Simulation summary

[GFN1-xTB (tight binding)] Ge₂Si₁₃As [P1, #1], large pair separation: interaction energy of the pair (negative for attraction) = 0.141 eV
[r2SCAN meta-GGA] Sn6Ge14As [P1], far pair (remark: doubtful): interaction energy of the pair (negative for attraction) = 0.301 eV
[rVV10] Hg7BiO8 [Cm], far pair: interaction energy of the pair (negative for attraction) = -0.821 eV
[HSE06 hybrid DFT] Nb8ReN9 [R3m], far pair (remark: doubtful: it includes the strain energy of another functional's geometry): interaction energy of the pair (negative for attraction) = 1.027 eV
[r2SCAN+SOC] Ti₄Nb₄Mo₇Pb [Immm, #71], pair in the close arrangement (remark: doubtful: it includes the strain energy of another functional's geometry): interaction energy of the pair (negative for attraction) = -0.026 eV
[PET-OMat-S (machine-learned potential)] Mg₈C₈GeN₁₅ [R3m, #160], pair in the close arrangement: interaction energy of the pair (negative for attraction) = -2.928 eV
[r2SCAN meta-GGA] Sr₄CaB₃PN₅ [Pm, #6], dopant pair: middle (remark: doubtful: the cells may differ in a second way, such as a distortion that only some of them made, so their differences needn't come from the stated change): interaction energy of the pair (negative for attraction) = -1.299 eV
[HSE06 hybrid DFT] Ge14Sb2Se19 [P1], close pair (remark: doubtful: it includes the strain energy of another functional's geometry): interaction energy of the pair (negative for attraction) = -0.954 eV
[WC] Ga₈RhSe₇ [C2/m, #12], pair in the close arrangement (remark: doubtful: it includes the strain energy of another functional's geometry): interaction energy of the pair (negative for attraction) = -1.467 eV
[r2SCAN+SOC] Cd6SnSi5P9As3 [P1], far pair (remark: doubtful: it includes the strain energy of another functional's geometry): interaction energy of the pair (negative for attraction) = -0.036 eV
[HSEsol] TaIr₈Al₂₇ [C2/m, #12], dopant pair: middle (remark: doubtful: it includes the strain energy of another functional's geometry): interaction energy of the pair (negative for attraction) = 0.702 eV
[r2SCAN+SOC] W₈Ge₂GaSi₁₃ [Imm2, #44], large pair separation (remark: doubtful: it includes the strain energy of another functional's geometry): interaction energy of the pair (negative for attraction) = 0.276 eV
[r2SCAN+D3(BJ)-ATM] In₄Al₇GeAs₁₀Sb₂ [P3m1, #156], dopant pair: middle (remark: doubtful: it includes the strain energy of another functional's geometry): interaction energy of the pair (negative for attraction) = -0.054 eV
[DFT-LDA] B₂₄AuSi₇ [P1, #1], dopant pair: middle (remark: doubtful: it includes the strain energy of another functional's geometry): interaction energy of the pair (negative for attraction) = -0.909 eV
[EAM (force field)] Ti9Ta2Pd16 [Cm], close pair: interaction energy of the pair (negative for attraction) = -0.153 eV
[OFR2] Bi₃Sb₉Se₁₀Cl₂Te₆ [P1, #1], pair in the close arrangement (remark: doubtful: it includes the strain energy of another functional's geometry): interaction energy of the pair (negative for attraction) = -0.140 eV